Zn2(NH2)Br3 (Pc) by r2SCAN, of the electrons alone, at long wavelengths → birefringence δ 0.023, refr. index 1.845